| Crystal | Symmetry | Theory | Calculated band gap [eV] |
|---|---|---|---|
| NaBaSrO6Cl | F-43m, #216 | DFT (PBE) | 0.82 |
| Ta6CN2 | P-31m, #162 | WC | 0.00 |